Formula  Space group  Method  Remark  Relative permittivity ε_r (electronic contribution, averaged over directions)  Directionally averaged long-wavelength refractive index
Sn2SeS3  R-3m  DFT-r2SCAN  doubtful  6.845  2.616
triclinic CuAgAl2Se2Te2  P1  DFT-PBEsol  doubtful  9.024  3.004